DFT results

PBEsol gives ZrSiS (P4/nmm) an energy of formation of -1.3 eV per atom.
r2SCAN gives MgZnAlO2(BO3) (Pmc21) a net moment of 0.0 μB per atom.
r2SCAN predicts that BaLa2AlO4N (I4/mcm) has an energy of formation of -2.9 eV per atom.
r2SCAN predicts that the monoclinic Sn3Al2Ir3Os3Ta5Li2(42-1) surface (C2) (remark: may be polar) has a surface energy of 2.2 J/m².